{"formula": "SiBCP", "sg": "R3m", "xc": "DFT-HSE06", "theoretical band-gap energy [eV]": 1.47}
{"formula": "ReRh3Be16Al4", "sg": "P-43m", "xc": "DFT-r2SCAN", "volume per atom [Å^3/atom]": 9.5}
{"formula": "CsGaSe2-mC64", "xc": "r2SCAN+rVV10", "total magnetic moment per atom [μ_B/atom]": 0.00}
{"formula": "BeSc2TiO6", "sg": "Pnma", "xc": "DFT-HSE06", "theoretical band-gap energy [eV]": 5.10}
{"formula": "Li4NbO4", "sg": "I4/m", "xc": "DFT-r2SCAN", "crystallographic density Dx [g/cm3]": 3.22, "E_compound − E_competing phases [meV/atom]": 106, "cohesive energy [eV atom⁻¹]": 4.99, "density of states at the Fermi energy [per eV per atom]": 0.03}
{"formula": "LiSrGaAl2N4", "sg": "P42/m", "xc": "r2SCAN+rVV10", "G [GPa]": 90, "Young's modulus [GPa]": 221}
{"formula": "LuMg2S3", "sg": "P-3m1", "xc": "r2SCAN+rVV10", "crystallographic density Dx [g/cm3]": 4.90, "E_compound − E_competing phases [meV/atom]": 81, "cohesive energy [eV atom⁻¹]": 4.68, "density of states at the Fermi energy [per eV per atom]": 0.19}
{"formula": "Sb4B2O9", "sg": "Pmmn", "xc": "DFT-HSE06", "volume per atom [Å^3/atom]": 22.5}
{"formula": "ScAlN2", "sg": "Pna21", "xc": "HSEsol", "theoretical Eg (direct) [eV]": 3.91, "crystallographic density Dx [g/cm3]": 3.52, "E_compound − E_competing phases [meV/atom]": 195}
{"formula": "CaPtGe", "sg": "P213", "xc": "DFT-PBEsol", "enthalpy of formation [eV atom⁻¹]": -0.84}
{"formula": "GeSi2N4", "sg": "Cc", "xc": "DFT-HSE06", "theoretical Eg (direct) [eV]": 5.45, "theoretical Eg (with SOC) [eV]": 5.38}
{"formula": "Er3Fe2C3", "sg": "Pnma", "xc": "DFT-r2SCAN", "remark": "4f moments left out", "largest atomic magnetic moment [Bohr magnetons]": 1.95, "magnetization [T]": 0.00, "absolute spin polarisation at the Fermi level [%]": 0.00}
{"formula": "K2BeSe2", "sg": "Ibam", "case": "bands: hse06, direction: fastest, kelvin: 300, field: 100, length: 50", "xc": "ensemble Monte Carlo (on r2SCAN's valleys corrected by HSE06)", "maximum electron drift velocity [10⁷ cm/s]": 1.20, "electric field to reach 90% of the maximum electron drift velocity [kV/cm]": 110, "electric field at peak electron drift velocity [kV/cm]": 140, "relative decrease in electron velocity between the peak-velocity field and twice that field [%]": 35, "electron drift velocity vd at E = 100 kV/cm [10⁷ cm/s]": 0.99, "average electron energy at 100 kV/cm [eV]": 0.089}
{"formula": "CaTiVCo2Sb3", "sg": "P3m1", "case": "temperature: 300", "xc": "Boltzmann equation in PET-MAD, on a structure that the potential relaxed and DFT didn't", "average κL at room temperature (MLIP, BTE) [W/m·K]": 5.47, "maximum directional lattice thermal conductivity κ_lat at room temperature (BTE with MLIP force constants) [W/m·K]": 6.43, "lowest principal lattice thermal conductivity (LTC) at room temperature from a phonon BTE calculation with a machine learning potential (MLP) [W/m·K]": 3.57, "MLIP-based Boltzmann-transport lattice thermal conductivity anisotropy (highest/lowest direction) at room temperature": 1.80, "isotropic average of κl at room temperature in the absence of isotopic disorder (MLFF-based Boltzmann transport calculation) [W/m·K]": 5.52, "mean frequency-normalised phonon linewidth at room temperature from MLIP-based Boltzmann transport [%]": 0.95}
{"formula": "Dy6UO12", "sg": "P21/c", "xc": "DFT-r2SCAN", "B0 [GPa]": 150}
{"formula": "Li2HfWN4", "sg": "Pc", "xc": "DFT-r2SCAN", "highest piezoelectric coupling k² for thickness-longitudinal vibration [%]": 23.3, "maximum longitudinal piezoelectric strain coefficient [pC/N]": 22.5, "maximum longitudinal piezoelectric constant e33 [C/m²]": 3.05, "largest transverse piezoelectric stress coefficient e31,f of a film clamped in plane [C/m²]": 1.57, "maximum longitudinal piezoelectric voltage coefficient [mV m/N]": 95.4, "(e31,f²/ε)_max [GPa]": 15.1}